Computed values

crystal, symmetry, method, energy relative to the P63/m structure [meV/atom]
γ-trigermanium tetranitride, Fd-3m, PET-OMat-S (machine-learned potential), 108.7